{"compound": "Cu replacing Si at the (110) twin boundary in NiSi with the MnP structure", "system": "replacing the most tightly squeezed silicon atom, one solute atom for every 0.68 nm²", "method": "r2SCAN meta-GGA", "remark": "not checked against measurements", "E_seg relative to a substitutional site in bulk NiSi (negative if bound) [eV]": -0.66}